Computed values

a shorted FeCAP made of (001)-oriented Pca21 Hf0.5Zr0.5O2 and (111)-oriented, titanium-terminated TiN electrodes (ordered-alloy film of 8 cation layers, rocksalt TiN strained to the film lattice, monodomain with sharp interfaces, P relative to cubic fluorite, 1/2 N added per outermost cation at the top interface, P directed toward the top electrode) was studied in spin-polarized r2SCAN+rVV10 on geometries relaxed without spin (remark: the same calculation in HSE06 missed its lab check; a band edge is near the Fermi level in r2SCAN+rVV10, so carriers may spill into the film; electrons in the film probably pin an interface's barrier), where its electron Schottky barrier height with polarization pointing toward the interface equals 0.27 eV.